Simulation summary

Si(110) with adsorbed H covering the rest of the surface, those unreacted Si-H bonds that were held in place (8 per cell) around the step SiH3* → SiH* + H2(g) (at two bonded surface atoms (Ge-SiH3 and Ge-H)), 1.3 nm² cell by finite-field PBEsol (remark: not checked against measurements; each bond is taken as a local mode) => combined infrared band strength of their stretches prior to the step, for polarisation normal to the surface 49 km/mol